{"compound": "intermetallic YbAg2", "space_group": "I4/mmm, no. 139", "method": "r2SCAN", "maximum integrated spin magnetization within an atomic sphere [μB]": 0.21}
{"compound": "intermetallic Au6ZnAl2", "space_group": "Fmmm, no. 69", "method": "r2SCAN", "absorptive part of the interband relative permittivity at 3 eV": 7.8, "absorptive part of the interband relative permittivity at 5 eV": 4.5}
{"compound": "intermetallic NiIr3Ga3", "space_group": "Cmmm, no. 65", "method": "r2SCAN", "magnetization M [μB per atom]": 0.11}
{"compound": "intermetallic CrRh", "space_group": "Cmmm, no. 65", "method": "r2SCAN", "average QTAIM charge of Cr [e]": 0.83, "average QTAIM charge of Rh [e]": -0.83}
{"compound": "Mg2NiRh2PdZn2", "space_group": "P-4m2, no. 115", "method": "r2SCAN", "nickel 3d occupation number per atom": 9.1, "centre of gravity of the occupied Ni 3d states with respect to the Fermi energy [eV]": -1.25, "rhodium 4d occupation number per atom": 8.9, "centre of gravity of the occupied Rh 4d states with respect to the Fermi energy [eV]": -1.94, "palladium 4d occupation number per atom": 9.6, "centre of gravity of the occupied Pd 4d states with respect to the Fermi energy [eV]": -3.08}
{"compound": "Fe2(C2O4)(HPO4)2·4H2O", "space_group": "P2_1/c, no. 14", "method": "r2SCAN+U+rVV10 shifted to the HSE06 gap", "long-wavelength index of refraction": 1.67, "electronic dielectric constant": 2.78, "RI at 589 nm": 1.70, "long-wavelength Δn": 0.066, "birefringence at a wavelength of 589 nm": 0.078, "Abbe's number": 27}
{"compound": "intermetallic BaRh2Ga5", "space_group": "Immm, no. 71", "method": "r2SCAN", "V_zz at the Ba nucleus [×10²¹ V/m²]": 7.10, "η of the EFG at Ba": 0.23, "magnitude of e²qQ/h at the Ba site [MHz]": 40.5, "highest Ba NQR frequency [MHz]": 20.4, "V_zz at the Rh nucleus [×10²¹ V/m²]": 1.62, "η of the EFG at Rh": 0.27}
{"compound": "cesium lead titanium chloride CsPb2TiCl8", "space_group": "P-1, no. 2", "method": "r2SCAN+U+rVV10", "E_form [eV/atom]": -1.71}